Q: What does PBEsol give for GaO in Imm2?
A: The lowest q = 0 optical phonon frequency ν_opt (minus sign if imaginary) is 138.6 cm^-1.

Task: estimate the PET-MAD-S 1.6+D3(BJ) (machine-learned potential) result for Li2GeSe3 in Imm2 (+2% biaxial strain in the (001) plane).
Answer: lowest q = 0 optical phonon frequency ν_opt (minus sign if imaginary) 55.22 cm^-1

Task: estimate the PBEsol result for Co3PtN in #221 (-2% isotropic strain within the (001) plane).
Answer: lowest q = 0 optical phonon frequency ν_opt (minus sign if imaginary) 73.76 cm^-1

Task: estimate the r²SCAN result for In3Al3Sb2As4 in P3m1.
Answer: lowest q = 0 optical phonon frequency ν_opt (minus sign if imaginary) 30.80 cm^-1

Q: What does r²SCAN give for Mg2CdZnO4 in #115 (-1% uniaxial strain parallel to [001])?
A: The lowest q = 0 optical phonon frequency ν_opt (minus sign if imaginary) is 80.04 cm^-1, the average high-frequency dielectric constant is 3.695 and the long-wavelength index of refraction (isotropic average) is 1.922.

Q: What does PBEsol give for RbKSe in #131?
A: The lowest q = 0 optical phonon frequency ν_opt (minus sign if imaginary) is 58.33 cm^-1, the average high-frequency dielectric constant is 3.392 and the long-wavelength index of refraction (isotropic average) is 1.842.

Task: estimate the PET-OMat-S (machine-learned potential) result for RuCoAl in #63 (+1.6% isotropic strain within the (001) plane).
Answer: lowest q = 0 optical phonon frequency ν_opt (minus sign if imaginary) 23.81 cm^-1

Q: What does HSEsol+SOC give for MgHgBeS3 in #44 (-3% isotropic strain within the (001) plane)?
A: The lowest q = 0 optical phonon frequency ν_opt (minus sign if imaginary) is 37.18 cm^-1.

Q: What does r²SCAN give for rock-salt cadmium(II) selenide (+2% (001) biaxial strain, out-of-plane dimension fixed)?
A: The lowest q = 0 optical phonon frequency ν_opt (minus sign if imaginary) is 56.79 cm^-1.

Task: estimate the r²SCAN+D3(BJ) result for Sb2Se2Te in R-3m (+4.5% shear strain between [11-20] and [0001]).
Answer: lowest q = 0 optical phonon frequency ν_opt (minus sign if imaginary) 46.25 cm^-1

Q: What does HSE03 give for ZrHfNbN3 in #156?
A: The lowest q = 0 optical phonon frequency ν_opt (minus sign if imaginary) is 125.3 cm^-1.

Task: estimate the PBEsol result for chalcopyrite copper indium disulfide.
Answer: lowest q = 0 optical phonon frequency ν_opt (minus sign if imaginary) 72.39 cm^-1, lattice thermal conductivity (κ_xx + κ_yy + κ_zz)/3 at 300 K 11.65 W/(m·K), κ_ph(300 K) perpendicular to the c axis 11.58 W/(m·K), κ_L along the c axis at 300 K 11.81 W/(m·K) and lattice thermal conductivity (κ_xx + κ_yy + κ_zz)/3 at 300 K with one isotope per element 11.72 W/(m·K)
Experiment gives CuInS2 (I-42d) a thermal conductivity of 0.037 W/(cm K) (chalcopyrite).

Q: What does HISS give for Na2CsNbO4 in I-42m (-2% biaxial strain in the (001) plane)?
A: The lowest q = 0 optical phonon frequency ν_opt (minus sign if imaginary) is 91.01 cm^-1.

Q: What does HSE06 give for Ca6HfO8 in Fm-3m?
A: The lowest q = 0 optical phonon frequency ν_opt (minus sign if imaginary) is 119.4 cm^-1.

Task: estimate the PBEsol result for InGa3P2As2 in #156 (at 1 GPa).
Answer: lowest q = 0 optical phonon frequency ν_opt (minus sign if imaginary) 45.76 cm^-1

Task: estimate the PBEsol result for Fe2Pd2Al in R-3m (on the lattice of Fe2Co2Al).
Answer: lowest q = 0 optical phonon frequency ν_opt (minus sign if imaginary) 199.7 cm^-1

Task: estimate the HSE06 result for Sc4PSe3 in #221 (+1% isotropic strain within the (111) plane).
Answer: lowest q = 0 optical phonon frequency ν_opt (minus sign if imaginary) 78.99 cm^-1

Task: estimate the PBEsol result for In2Ga2P3As in #35.
Answer: lowest q = 0 optical phonon frequency ν_opt (minus sign if imaginary) 61.35 cm^-1, lattice thermal conductivity (κ_xx + κ_yy + κ_zz)/3 at 300 K 27.67 W/(m·K) and lattice thermal conductivity (κ_xx + κ_yy + κ_zz)/3 at 300 K with one isotope per element 27.99 W/(m·K)

Task: estimate the PET-OMat-S (machine-learned potential) result for GaAl2BN4 in #82.
Answer: lowest q = 0 optical phonon frequency ν_opt (minus sign if imaginary) 273.9 cm^-1

Task: estimate the r²SCAN+D3(BJ) result for Sn3S4Se2 in #12 (-1.5% uniaxial strain parallel to [010]).
Answer: lowest q = 0 optical phonon frequency ν_opt (minus sign if imaginary) 52.20 cm^-1

Q: What does LDA give for In3GaAsBi3 in #160?
A: The lowest q = 0 optical phonon frequency ν_opt (minus sign if imaginary) is 22.25 cm^-1.

Task: estimate the GAM result for Sc2InAl3N6 in #164.
Answer: lowest q = 0 optical phonon frequency ν_opt (minus sign if imaginary) 83.87 cm^-1, average high-frequency dielectric constant 8.208 and long-wavelength index of refraction (isotropic average) 2.865

Task: estimate the PBEsol result for Hf3Ir6Zn2Ga in #71.
Answer: lowest q = 0 optical phonon frequency ν_opt (minus sign if imaginary) 85.73 cm^-1

Task: estimate the PBEsol result for CsAlC2O6 in R-3.
Answer: lowest q = 0 optical phonon frequency ν_opt (minus sign if imaginary) 71.60 cm^-1, average high-frequency dielectric constant 2.695, lattice thermal conductivity (κ_xx + κ_yy + κ_zz)/3 at 300 K 3.238 W/(m·K), κ_ph(300 K) perpendicular to the c axis 4.150 W/(m·K), κ_L along the c axis at 300 K 1.414 W/(m·K) and lattice thermal conductivity (κ_xx + κ_yy + κ_zz)/3 at 300 K with one isotope per element 3.248 W/(m·K)